Calculated properties

Q: What does r²SCAN+rVV10 give for the band of the bend of OH bonded to Si (the higher in wavenumber of 2 such; one mode per cell) at the reacting site before the step O-H* + O-Ru(EtCp)* → (O)2Ru* + EtCpH (earlier: Ru(EtCp)(dmpd) binds at O-H and loses dmpd as Hdmpd; dmpd = 2,4-dimethylpentadienyl) on amorphous SiO2 with 4.1 OH per nm² (1.5 nm² cell) (remark: not checked against measurements; one small patch, and a learned potential made the glass)?
A: The per-cell infrared absorption intensity for light polarized normal to the surface is 9.7 km/mol.

Q: What does r²SCAN+rVV10 give for the band of the antisymmetric deformation of CH3 bonded to N (mixed with the antisymmetric deformation of CH3 bonded to C; the lower in wavenumber of 2 such; one mode per cell) at the reacting site after the step Si-H* + Hf(NEtMe)4 → Si-NEtMe* + HfH(NEtMe)3 on Si(100)-(2×1), with one H on each dimer atom (1.2 nm² cell) (remark: not checked against measurements; the product may have lower forms)?
A: The per-cell infrared absorption intensity for light polarized normal to the surface is 0.5 km/mol.